First-principles data

monoclinic K₂PdBr₄Cl₂ (C2/m)
functional: r²SCAN+rVV10
energy of formation: -1.23 eV/atom

monoclinic Li₂Ga₇ (Cm)
functional: DFT (r2SCAN)
energy of formation: -0.23 eV/atom

tetragonal LaNi₂SnGe (P4/nmm)
functional: DFT (r2SCAN)
field gradient Vzz (Ge): -0.49 ×10²¹ V/m²
field gradient's asymmetry (Ge): 0.00
quadrupole coupling size (Ge): 2.32 MHz
highest NQR line (Ge): 0.386 MHz

monoclinic K₃In₄Br₈ (C2/m)
functional: r²SCAN+rVV10
mean electron mass: 4.70 m_e

tetragonal LaYSb (I4/mmm)
functional: r²SCAN+rVV10
site moments (La): 0.12 μB
site moments (Y): 0.11 μB

orthorhombic SrAg₃Al₂ (Cmcm)
functional: DFT (r2SCAN)
quadrupole coupling size (Al): 3.10 MHz
highest NQR line (Al): 0.902 MHz

orthorhombic Na₂HgGeO₄ (Pmn2₁)
functional: r²SCAN shifted to the HSE06 gap
refractive index at long wavelengths: 1.82
electronic permittivity: 3.33
refractive index at 589 nm: 1.90
birefringence at long wavelengths: 0.095
birefringence at 589 nm: 0.121
Abbe number: 14

La2YCo2B2N3 (I4/mmm)
functional: DFT (r2SCAN)
mean interband ε2 from 800 to 2500 nm: 9.3

monoclinic FrTiBr₃ (C2/m)
functional: r²SCAN+U+rVV10
electron density of states mass: 15 m_e
effective density of conduction states at 300 K: 1.4e+21 per cm³
distance to the next conduction band of its spin: 0.01 eV
hole mass: 16 m_e
hole density of states mass: 11 m_e
effective density of valence states at 300 K: 8.9e+20 per cm³

hexagonal Tl₃OCl (P6₃/mmc)
functional: r²SCAN+rVV10
field gradient Vzz (Cl): -2.63 ×10²¹ V/m²
field gradient's asymmetry (Cl): 0.00
quadrupole coupling size (Cl): 5.19 MHz
highest NQR line (Cl): 2.59 MHz

monoclinic manganese pyroarsenate (C2/m)
functional: r²SCAN+U
mean electron mass: 0.41 m_e

trigonal Hf₂CoCuSn₂ (P3m1)
functional: DFT (r2SCAN)
volume: 18.2 Å³/atom

orthorhombic nickel digermanide (Cmce)
functional: DFT (r2SCAN)
permittivity at 633 nm (ε1): 7.3
permittivity at 633 nm (ε2): 27

tetragonal La₄YBi₅ (I4/m)
functional: r²SCAN+rVV10
remark: metallic, and in good metals electrons carry most of the heat
bulk over shear modulus: 1.74
longitudinal sound speed: 3.48 km/s
transverse sound speed: 1.98 km/s
mean sound speed: 2.20 km/s
Debye temperature: 200 K
minimum lattice thermal conductivity: 0.38 W/(m K)

SrNi2V2O8 (R-3)
functional: r²SCAN+U
electrons per atom (filled shells, Ni 3d): 8.2
band centre from the valence band top (filled shells, Ni 3d): -2.41 eV
electrons per atom (filled shells, V 3d): 2.9
band centre from the valence band top (filled shells, V 3d): -3.38 eV
electrons per atom (filled shells, O 2p): 4.9
band centre from the valence band top (filled shells, O 2p): -2.59 eV

monoclinic La₄Sb₂N₂S (C2/m)
functional: r²SCAN+rVV10
mean Bader charge (La): 1.75 e
mean Bader charge (Sb): -1.16 e
mean Bader charge (N): -1.67 e
mean Bader charge (S): -1.37 e

orthorhombic CrRh₆Zn₅ (Cmmm)
functional: DFT (r2SCAN)
volume: 13.3 Å³/atom

monoclinic ordered La₃GeSe₀.₅S₁.₅ (C2/m)
functional: r²SCAN+rVV10
elastic constant (C44): 72.3 GPa
elastic constant (C55): 33.3 GPa
elastic constant (C66): 31.4 GPa
elastic constant (C15): 20.6 GPa
elastic constant (C25): -9.4 GPa
elastic constant (C35): -6.8 GPa

triclinic C₂₆H₆F₁₀N₂ (P1̄)
functional: r²SCAN+rVV10
gap slope with pressure: -76.8 meV/GPa
computed gap slope with log volume: 1.00 eV
computed least direct gap slope with log volume: 0.88 eV
hydrostatic bulk modulus: 13.0 GPa

monoclinic Sr₃Ag₂Zn₂ (C2/m)
functional: DFT (r2SCAN)
absorption of a small sphere in water (400 to 700 nm): 39 μm²/μm³
absorption of a small sphere in water (700 to 1350 nm): 5.9 μm²/μm³

YMg6Ni6 (Immm)
functional: DFT (r2SCAN)
absorption of a small sphere in water (400 to 700 nm): 19 μm²/μm³
absorption of a small sphere in water (700 to 1350 nm): 4.7 μm²/μm³

triclinic SrBi₂B₄O₁₀ (P1̄)
functional: DFT (r2SCAN)
bulk modulus: 59 GPa

hexagonal yttrium heptatantalate (P6̄c2)
functional: DFT (r2SCAN)
mean electron mass: 3.00 m_e

cubic Sr₃Pd₂₀P₆ (Fm3̄m)
functional: DFT (r2SCAN)
remark: metallic, and in good metals electrons carry most of the heat
bulk over shear modulus: 3.85
longitudinal sound speed: 4.58 km/s
transverse sound speed: 2.01 km/s
mean sound speed: 2.27 km/s
Debye temperature: 268 K
minimum lattice thermal conductivity: 0.75 W/(m K)